DFT results

PBEsol (partly with r2SCAN force constants) + T-matrix and Boltzmann transport gives boron incorporated on the carbon sublattice (B_C) in β-silicon carbide (-1 charge state, 1 × 10²⁰ defects per cm³, excluding phonon scattering by free carriers) (remark: the same calculation in r2SCAN missed its lab check on dopants that give free carriers; the defect's scattering is probably a little low; the change in the bonds probably reaches beyond the atoms calculated) a phonon thermal conductivity at room temperature with defect-induced force-constant changes but no mass difference of 422 W/m·K.
PBEsol (partly with r2SCAN force constants) + T-matrix and Boltzmann transport gives manganese incorporated on the indium sublattice (Mn_In) in indium phosphide (q = -1, S = 5/2, without phonon–carrier scattering, n_def = 1×10²⁰ cm⁻³) (remark: the same calculation in r2SCAN missed its lab check on dopants that give free carriers; the defect's scattering is probably a little low; leaves out scattering by the defect's spin or reorientation; the change in the bonds probably reaches beyond the atoms calculated) a phonon thermal conductivity at room temperature with mean free paths limited to 20 nm by boundary scattering of 3.70 W/m·K, a phonon thermal conductivity at room temperature with mean free paths limited to 100 nm by boundary scattering of 8.31 W/m·K and a phonon thermal conductivity at room temperature with mean free paths limited to 1000 nm by boundary scattering of 17.6 W/m·K.